Simulation summary

According to MACE-MPA-0 (machine-learned potential), AlNbO4 [Cmmm] (on the lattice of TiNbO4) has a lowest zone-center optical phonon frequency (negative if imaginary) of 60.50 cm⁻¹.
At the r2SCAN level, monoclinic MgPb2SSnTe3 [Pm, monoclinic] shows a directionally averaged hole effective mass (harmonic mean) of 0.122 m_0 and a highest Γ-point phonon frequency of the simulation cell of 264.1 cm⁻¹.
At the PET-MAD-S 1.6 (machine-learned potential) level, orthorhombic CSi [Imm2, orthorhombic] (under an applied pressure of 4 GPa) shows a lowest zone-center optical phonon frequency (negative if imaginary) of 334.5 cm⁻¹.
According to AM05, tetragonal AgCaO4P [I-4, tetragonal] has a directionally averaged hole effective mass (harmonic mean) of 4.694 m_0.
At the PBEsol level, tetragonal BaNa2S4Si [I-42m, tetragonal] shows a bulk modulus K of 36 GPa.
At the PBEsol level, rhombohedral ordered MgSe0.5Te0.5 [R-3m, rhombohedral] shows a bulk modulus K of 57 GPa.
According to r2SCAN+rVV10, monoclinic Br2PtS [P21/m, monoclinic] (ε_biax = -2% in the (100) plane) has an a of 7.733 Å, a lattice parameter b of 3.423 Å, a unit cell dimension c of 7.471 Å, a mass per unit volume of 6.589 g cm⁻³, an average distance from each atom to its closest neighbor of 2.328 Å and a shortest Pt–X distance (X in the first shell) of 2.271 Å.
At the HISS level, D019 MoCo3 [P63/mmc] shows a net magnetization of 1.83 μB/atom.